Calculated properties

With optPBE-vdW, we obtain for Ge1 S6 Sn2 [R-3] a directionally averaged hole effective mass (harmonic mean) of 1.589 m₀. Calculations on Ni3 Ti2 [Cmcm] with vdW-DF yield a computed energy gap of 0.00 eV. Calculations on Ag3 Ba8 Cu3 Zn2 [P1] with HSEsol yield a computed energy gap of 0.00 eV. With DFT (r2SCAN), we obtain for Al1 Pd3 [Pm-3m] (in the unit cell of Pd3Sn) a density of states within about 0.2 eV of the Fermi energy of 0.817 states/eV per atom, a ⟨vF⟩ of 3.409 10⁵ m/s, an arithmetic mean of the Voigt and Reuss shear moduli of 36.10 GPa, a VRH Young's modulus of 97.07 GPa, an elastic stiffness c11 of 129.9 GPa and an elastic stiffness c12 of 91.19 GPa. Calculations on Y2Mo2O7 pyrochlore ([001] axis strained uniaxially by +1.6%) with hybrid DFT (HSE06) yield a computed energy gap of 0.00 eV. With TM, we obtain for In2GaSbAs4 [I-42m] (on the lattice of In2GaAlAs4) a density of states within about 0.2 eV of the Fermi energy of 0.262 states/eV per atom. With SevenNet-0 (machine-learned potential), we obtain for ordered Sc0.5Ga0.5N [R-3m] an atomic volume of 10.6 Å³/atom. Calculations on Y3Si2C2 [I4/mmm] with DFT (LDA) yield a density of states within about 0.2 eV of the Fermi energy of 0.578 states/eV per atom. With WC, we obtain for vacancy-ordered double perovskite Cs2SnCl6 [Fm-3m] a me* of 0.50 m₀. With HSE06+D3(BJ), we obtain for Hf1 Te8 Ti2 Zr1 [P2/m] ([100] axis strained uniaxially by -0.75%) a density of states within about 0.4 eV of the Fermi energy of 0.249 states/eV per atom. Calculations on H4PbNCl3 [R3] with DFT (r2SCAN) yield an atomic volume of 19.5 Å³/atom. With HSE06+D3, we obtain for N (elemental nitrogen) [Cmcm] (pressurized to 4.5 GPa) an atomic volume of 14.6 Å³/atom.